DFT results

## SnSSe (C2/c)
r2SCAN+D3(BJ) results
remark: doubtful
electron band mass: 0.38 m0